Computed values

VCsCl$_6$ (C2/m, monoclinic), (010) face, 6.9 Å film | PET-OMAD-S (machine-learned potential) | γ$_{surf}$ 0.0 J m⁻²
SrAu2In (P63/mmc), (10-10) surface, 12.4 Å film | DFT (r2SCAN) | γ$_{surf}$ 0.9 J m⁻²
PdTa$_3$ (Cmmm, orthorhombic), (100) face, 5.2 Å film | r²SCAN+SOC | γ$_{surf}$ 2.7 J m⁻²
GdNbO$_4$ (gadolinium niobate) (C2/c, monoclinic), (110) face, 4.8 Å film | DFT (r2SCAN) | γ$_{surf}$ 1.2 J m⁻²
AcKSeTe (R3m, rhombohedral), (11$\bar{2}$0) face, 9.3 Å film | DFT (PBEsol) | γ$_{surf}$ 0.6 J m⁻²
AlCoRhRu (P3m1, trigonal), (11$\bar{2}$0) face, 4.1 Å film | DFT (LDA) (remark: doubtful: it includes the strain energy of another functional's geometry) | γ$_{surf}$ 2.7 J m⁻²
Cu$_7$Ag$_2$ (I4/mmm, tetragonal), (101) face, 10.9 Å film | DFT (PBEsol) | γ$_{surf}$ 1.6 J m⁻²
PdMg$_2$ (I4/mcm, tetragonal), (100) face, 9.5 Å film | DFT (r2SCAN) | γ$_{surf}$ 1.3 J m⁻²